Formula & Symmetry & Case & Method & Remark & Result \\
\hline
SnPbSi2CGe3 & Cm & - & PBEsol & without LO-TO splitting & highest zone-center phonon 664 cm⁻¹ \\
SnZnCu$_{2}$Se$_{3}$S & Cm & - & r2SCAN & - & volume 22 Å³ per atom \\
RuTi$_{3}$ & Fm$\bar{3}$m & - & PBEsol & - & lowest optical phonon at the zone centre (negative if imaginary) 173.0 cm⁻¹ \\
TlSbF6 & R-3 & - & r2SCAN & - & hole mass (harmonic mean over directions) 3.604 m_e \\
CsCoS2 & Immm & - & r²SCAN-L & - & density of states within about 0.2 eV of the Fermi level 0.612 states/eV per atom; spin polarisation near the Fermi level 41.67 %; largest spin moment on one atom 2.240 μB \\
Zn$_{5}$S$_{4}$Te & I$\bar{4}$ & - & LDA & - & volume 20 Å³ per atom \\
InAg$_{2}$Ca & Fm$\bar{3}$m & at 6 GPa & LDA & - & density of states within about 0.2 eV of the Fermi level 0.409 states/eV per atom; mean Fermi velocity 7.954 10⁵ m/s \\
ZnInYLa & F$\bar{4}$3m & - & PET-OMat-S (machine-learned potential) & - & longitudinal speed of sound in a polycrystal 3.651 km/s; transverse speed of sound in a polycrystal 1.965 km/s; elastic Debye temperature 217.2 K \\
Hg$_{4}$Pb$_{2}$STe$_{5}$ & P3m1 & on the lattice of Cd2Hg4STe5 & r²SCAN+rVV10+SOC & - & calculated band gap 0.0 eV \\
Bi$_{3}$Rb$_{3}$Te$_{2}$SSe$_{3}$ & Cm & on the lattice of K3Bi3Te2SSe3 & HSE06 & - & mean distance to the nearest neighbour 3.006 Å; mean distance from the Rb site to its 6 nearest neighbours 3.423 Å \\
chalcopyrite CdSiAs$_{2}$ & I$\bar{4}$2d & +2% biaxial strain in the (100) plane, other dimensions held & PET-MAD-S 1.6 (machine-learned potential) & - & energy relative to the unstrained cell 8.037 meV/atom; mean in-plane stress, positive in tension 2.573 GPa \\
GaSc$_{2}$N$_{3}$ & C2/m & - & evGW@r²SCAN & - & calculated band gap 1.8 eV \\
Ga$_{2}$Al$_{2}$AsBi$_{3}$ & P3m1 & - & SCAN+rVV10 & doubtful: it includes the strain energy of another functional's geometry & formation energy 0.0 eV per atom \\
PbSnSeS & C2/m & - & HSE06 & - & calculated band gap 0.2 eV \\
TiRhCu2 & P4/mmm & - & SCAN & - & formation energy -0.3 eV per atom \\
Hg$_{4}$SSe$_{2}$Te & I$\bar{4}$2m & - & PET-OMat-S (machine-learned potential) & - & formation energy -0.2 eV per atom \\